Simulation summary

thortveitite-type scandium pyrogermanate (#12) by SevenNet-0 (machine-learned potential) -> E_f -2.59 eV per atom
Hf3Mn2Pd (#123), (110) biaxial strain, ε = -2% by SevenNet-0 (machine-learned potential) -> energy relative to the unstrained structure 7.492 meV per atom, mean in-plane stress (negative in compression) -3.811 GPa
MoCl3 (molybdenum trichloride) (#221), P = 1.5 GPa by MS-PBEl (remark: doubtful) -> Im(ñ) at 193 nm 1.460
MnAg5 (#65) by hybrid DFT (HSE06) -> net spin moment 0.77 Bohr magnetons per atom
TaOsAgO6 (#149) by DFT (PBEsol) -> E_f -1.49 eV per atom
Mn3SiTe4 (I-42m) by DFT (r2SCAN) (remark: not the ground state) -> net spin moment 1.65 Bohr magnetons per atom
TaNbSi2 (#166) by DFT (PBEsol) -> electronic DOS in a window of about ±0.2 eV centered on the Fermi energy 0.630 states/eV per atom, mean magnitude of the group velocity on the Fermi surface 5.039 10⁵ m/s
magnesium metasilicate post-perovskite (#63), uniaxial strain ∥ [100]: +2.4% by DFT (r2SCAN) -> me* 0.38 mₑ